{"formula": "a Σ13(510) grain boundary in Cu, second form, with its tight atom taken out", "xc": "r2SCAN+rVV10 (VASP, on a learned potential's structure, cutoff ev: 450, mesh ang: 32)", "energy of segregation per defect [eV]": -1.57, "GB energy [J/m^2]": 1.01}
{"formula": "second variant of the Σ13(510) copper grain boundary with carbon replacing the host atom at the tight site", "xc": "PET-MAD (a learned potential, grain ang: 16, relaxed ang: 11)", "energy of segregation per defect [eV]": -0.77, "GB energy [J/m^2]": 0.66, "grain boundary excess volume [Å]": 0.359}
{"formula": "C-decorated Ru (112̄2) grain boundary (interstitial sites 2 and 3 occupied)", "xc": "r²SCAN", "energy of segregation per defect [eV]": -0.97, "GB energy [J/m^2]": -0.53, "grain boundary excess volume [Å]": 0.420, "GB resistance-area product (RA) [fΩ m²]": 0.612}
{"formula": "Mo Σ11(332) with S_i at GB site 2", "xc": "r2SCAN (our DFT code, on a learned potential's structure, mesh ang: 32)", "energy of segregation per defect [eV]": -2.47}
{"formula": "(101̄3) ruthenium grain boundary containing a substitutional sulfur impurity at its spacious site", "xc": "r²SCAN", "energy of segregation per defect [eV]": -0.84, "GB energy [J/m^2]": 0.19, "grain boundary excess volume [Å]": 0.832}
{"formula": "Σ11(113) GB in Rh with substitutional P at the compressed site", "xc": "r²SCAN", "energy of segregation per defect [eV]": -0.89, "GB energy [J/m^2]": -0.69, "grain boundary excess volume [Å]": 1.12, "GB resistance-area product (RA) [fΩ m²]": 0.585}
{"formula": "W Σ3(112) grain boundary with P substituted at the tight site", "xc": "r²SCAN", "energy of segregation per defect [eV]": -1.05, "GB energy [J/m^2]": -0.52, "grain boundary excess volume [Å]": 1.05}
{"formula": "O-doped Ru (101̄2) GB (interstitial site 2)", "xc": "r²SCAN", "energy of segregation per defect [eV]": -1.99, "GB energy [J/m^2]": -0.85, "grain boundary excess volume [Å]": 0.504}
{"formula": "Σ9(221) boundary in molybdenum with its spacious atomic site left vacant", "xc": "r²SCAN", "energy of segregation per defect [eV]": -0.546, "GB energy [J/m^2]": 3.608, "grain boundary excess volume [Å]": 0.847}
{"formula": "Σ19(116) grain boundary in W with substitutional Cl at the loose site", "xc": "r2SCAN (our DFT code, on a learned potential's structure, mesh ang: 24)", "energy of segregation per defect [eV]": -3.08}
{"formula": "Σ7 (123) CSL boundary in copper with solute O in interstitial void 1", "xc": "r²SCAN", "energy of segregation per defect [eV]": -0.881, "GB energy [J/m^2]": 0.373, "grain boundary excess volume [Å]": 0.561, "GB resistance-area product (RA) [fΩ m²]": 0.779}
{"formula": "Mo Σ13(320) GB with substitutional C at the large-volume site and substitutional S at the small-volume site", "xc": "r²SCAN", "energy of segregation per defect [eV]": -1.90, "GB energy [J/m^2]": 0.26, "grain boundary excess volume [Å]": 0.844, "GB resistance-area product (RA) [fΩ m²]": 1.044}
{"formula": "Σ11(113) GB in Ir with substitutional Si at the compressed site", "xc": "r2SCAN (VASP, on a learned potential's structure, cutoff ev: 450, mesh ang: 32)", "energy of segregation per defect [eV]": -0.35}
{"formula": "Ir Σ5(310) grain boundary with S at interstitial site 1", "xc": "r2SCAN (our DFT code, on a learned potential's structure, mesh ang: 32)", "energy of segregation per defect [eV]": -1.99, "GB energy [J/m^2]": 0.39}
{"formula": "Σ27(115) grain boundary in Cu with substitutional S at the loose site (2-fold supercell)", "xc": "HSE06 (our DFT code, on a learned potential's structure, coarse mesh)", "energy of segregation per defect [eV]": -0.47, "GB energy [J/m^2]": 0.48}
{"formula": "2-fold supercell of the Σ7(123) GB in Mo with S_i in void 1 and O_Mo at the tight site", "xc": "PET-MAD (a learned potential)", "energy of segregation per defect [eV]": -1.90, "GB energy [J/m^2]": 0.1, "grain boundary excess volume [Å]": 0.659}
{"formula": "vacancy-containing (101̄1) grain boundary in ruthenium (expanded site and compressed site both vacant)", "xc": "r²SCAN", "energy of segregation per defect [eV]": -2.82, "GB energy [J/m^2]": 0.545, "grain boundary excess volume [Å]": 0.0633, "GB resistance-area product (RA) [fΩ m²]": 0.29}
{"formula": "a Σ3 twist (110) grain boundary in W with O in hole 1", "xc": "r2SCAN (our DFT code, on a learned potential's structure, mesh ang: 32)", "energy of segregation per defect [eV]": -1.53}
{"formula": "W Σ3(111) GB, configuration 2, with a tight-site vacancy", "xc": "r2SCAN (our DFT code, on a learned potential's structure, grain ang: 15, mesh ang: 32, relaxed ang: 10)", "energy of segregation per defect [eV]": -4.21}
{"formula": "W Σ5(310) grain boundary with N at interstitial site 1", "xc": "r²SCAN", "energy of segregation per defect [eV]": -1.90, "GB energy [J/m^2]": 0.47, "grain boundary excess volume [Å]": 0.434}
{"formula": "Σ3(112) molybdenum grain boundary with oxygen segregated to interstitial site 1", "xc": "r²SCAN", "energy of segregation per defect [eV]": -1.80, "grain boundary excess volume [Å]": 0.585}
{"formula": "a Σ19(331) grain boundary in Rh with S in hole 1", "xc": "r2SCAN (our DFT code, on a learned potential's structure, mesh ang: 32)", "energy of segregation per defect [eV]": -1.41, "GB energy [J/m^2]": -0.16}
{"formula": "2-fold supercell of the Σ7(123) GB in Cu with S_i in void 3 and C_Cu at the tight site", "xc": "PET-MAD (a learned potential)", "energy of segregation per defect [eV]": -0.4, "GB energy [J/m^2]": 0.66, "grain boundary excess volume [Å]": 0.635}
{"formula": "a (11-22) grain boundary in Ru with C in hole 1 and O in hole 3", "xc": "r2SCAN (our DFT code, on a learned potential's structure, cutoff ev: 650, mesh ang: 32)", "energy of segregation per defect [eV]": -0.71, "GB energy [J/m^2]": -0.16}